{"compound": "interstitial H near the interface of amorphous ZrO2 on amorphous Al2O3", "system": "1.9 Å into the amorphous ZrO2 from interface 2, bonded to 1 O at charge +1, bonded to 2 Zr at charge -1", "method": "HSE", "remark": "one site in one model; a metastable level; the H stays a proton, with its electrons on the stack's own atoms; this method missed its lab check", "0/-1 trap level above the valence band edge of amorphous ZrO₂ [eV]": 3.55, "E_CBM(a-ZrO₂) − ε(0/-1) [eV]": 1.51, "0/-1 trap level above the valence band edge of amorphous Al₂O₃ [eV]": 3.16, "E_CBM(a-Al₂O₃) − ε(0/-1) [eV]": 2.27}
{"compound": "H/Ge(111) at a coverage of one H on every top-layer Ge atom", "system": "etch step (*Ge)GeH3 + HF(g) → *GeH + GeH3F(g) (HF breaking the last Ge-Ge back bond), cell area 1.25 nm²", "method": "HSE06-D3(BJ)//r2SCAN+rVV10", "remark": "not checked against measurements", "energy change on adsorption of the intact reactant (negative if bound) [eV]": -0.15, "energy of the separated products relative to the separated reactants [eV]": 0.32, "ΔE (separated reactants → adsorbed products) [eV]": 0.07, "energy required to desorb the volatile reaction product [eV]": 0.25}
{"compound": "Al₂O₃(0001) (α phase, clean surface)", "system": "surface Al atom (bonded to 3 O, and to Cl of the adsorbate; 0.5 Å above the adsorbate-free surface's top heavy atom; one of 2 alike) beside reacted SiCl2 (split into Si (on O) and 2 × Cl (on Al)), adsorbed at a surface density of 0.73 × 10¹⁴ per cm²", "method": "r2SCAN ΔSCF on r2SCAN+rVV10 geometries", "remark": "its lab check passed, but had no case like this; its calibration, in a metal, may not carry over; other products may be lower", "Al 2p3/2 core ionization energy (relative to the vacuum level of the surface with no adsorbate, calibrated using one experimental peak) [eV]": 78.36}
{"compound": "In-Ga-Zn oxide (amorphous, 3:2:1 metal atomic ratio)", "system": "In atom (with a share of the trapped electrons; neighbours O at 2.11, 2.18, 2.21 and 2.37 Å; nearest metal In at 2.88 Å; 5.15 Å from the defect) at interstitial H (charge -1; as a hydroxyl; nearest metals Zn at 2.4 Å, Zn at 2.6 Å, Ga at 2.7 Å, In at 2.7 Å and In at 3.0 Å)", "method": "r²SCAN", "remark": "a learned potential made the glass; metals trap two of the electrons, and in HSE06 such forms are almost never as stable as charge +1; includes a lasting rearrangement of the glass", "Δn_s in the atomic sphere relative to the same atom without the defect": 0.09}